First-principles data

r²SCAN ΔSCF on r²SCAN+rVV10 geometries predicts that a Ge atom (in Cl2Ge; bonded to 2 Cl, and to O and Ru of the surface) of reacted GeCl4 (split into Cl2Ge (on O and Ru) and 2 × Cl (on Ru)) on Ru(0001) slab with an ordered (2×2) overlayer of O adatoms in threefold hcp positions (¼ monolayer) (adsorption density 0.99 nm⁻²) (remark: not checked against measurements; a 3p hole stands in for the 3d one; other products may be lower) has a ΔBE(Ge 3d5/2) vs. Ge bonded to 4 Cl in gas-phase GeCl4, after adding the work function Φ of the adsorbate-free surface of -4.14 eV, an initial-state contribution to ΔCEBE(Ge 3d5/2) w.r.t. Ge bonded to 4 Cl in an isolated GeCl4 molecule, with the work function φ of the adsorbate-free slab added of -1.46 eV and a core-hole relaxation component of the germanium 3d5/2 binding energy shift relative to Ge bonded to 4 Cl in an isolated GeCl4 molecule, vacuum-aligned by adding the work function of the adsorbate-free slab of -2.68 eV. HSE06 ΔSCF on r²SCAN+rVV10 geometries gives a Ge atom (in F3Ge; bonded to 3 F, and to O of the surface) of reacted GeF4 (split into F3GeHO (with OH from the slab, with no bond to the surface) and F (on Si)) on α-cristobalite SiO2(101) surface with 4.9 single silanol groups per nm² (adsorption density 0.61 nm⁻²) (remark: not checked against measurements; a 3p hole stands in for the 3d one; other products may be lower) a ΔEB(Ge 3d5/2) relative to Ge bound to 4 F in GeF4(g) of -1.84 eV. HSE06 ΔSCF on r²SCAN+rVV10 geometries gives a Ge atom (in Cl3Ge; bonded to 3 Cl, and to Si of the surface) of reacted GeCl4 (split into Cl3Ge (on Si) and Cl (on Si)) on H–Si(100)(2×1) with one Si–H bond per dimer atom (adsorption density 0.85 nm⁻²) (remark: not checked against measurements; a 3p hole stands in for the 3d one; other products may be lower) a ΔEB(Ge 3d5/2) relative to Ge bound to 4 Cl in GeCl4(g) of -3.39 eV. r²SCAN ΔSCF on r²SCAN+rVV10 geometries predicts that a Ge atom (in Ge2H5; bonded to 3 H and Ge) of reacted Ge2H6 (split into Ge2H5 (on Cu) and H (on Cu)) on clean Cu(111) surface (adsorption density 1.14 nm⁻²) (remark: not checked against measurements; a 3p hole stands in for the 3d one; other products may be lower) has a Ge 3d5/2 CLS (reference: Ge bonded to 3 H and Ge in Ge2H6 gas, adsorbate-free surface WF added) of -1.84 eV, an initial-state term of ΔEB(Ge 3d5/2) relative to Ge bonded to 3 H and Ge in gaseous Ge2H6 (adsorbate-free work function φ added to the surface EB) of 0.86 eV and a final-state contribution ΔE_final to the Ge 3d5/2 BE shift from Ge bonded to 3 H and Ge in gaseous Ge2H6 (vacuum-referenced by adding the adsorbate-free surface's work function) of -2.70 eV. RPBE ΔSCF on r²SCAN+rVV10 geometries predicts that a Ge atom (in GeH3; bonded to 3 H, and to Si and Ti of the surface) of reacted GeH4 (split into GeH3 (on Si and Ti) and H (on Si and Ti)) on clean C54-TiSi2(001) slab (adsorption density 0.64 nm⁻²) (remark: not checked against measurements; the thin slab distorts; the surface is metastable, as it has a lower form; a 3p hole stands in for the 3d one; other products may be lower) has a ΔBE(Ge 3d5/2) vs. Ge bonded to 4 H in gas-phase GeH4, after adding the work function Φ of the adsorbate-free surface of -3.37 eV. PBEsol ΔSCF on r²SCAN+rVV10 geometries gives a Ge atom (in GeH; bonded to H, and to 4 W of the surface) of reacted GeH4 (split into GeH (on W) and 3 × H (on W)) on clean W(110) surface (adsorption density 0.88 nm⁻²) (remark: not checked against measurements; a 3p hole stands in for the 3d one; other products may be lower) a ΔBE(Ge 3d5/2) vs. Ge bonded to 4 H in gas-phase GeH4, after adding the work function Φ of the adsorbate-free surface of -3.27 eV. RPBE ΔSCF on r²SCAN+rVV10 geometries predicts that a Ge atom (in GeH; bonded to H, and to 4 Mo of the surface) of reacted GeH4 (split into GeH (on Mo) and 3 × H (on Mo)) on clean Mo(110) surface (adsorption density 0.89 nm⁻²) (remark: not checked against measurements; a 3p hole stands in for the 3d one; other products may be lower) has a ΔBE(Ge 3d5/2) vs. Ge bonded to 4 H in gas-phase GeH4, after adding the work function Φ of the adsorbate-free surface of -3.84 eV.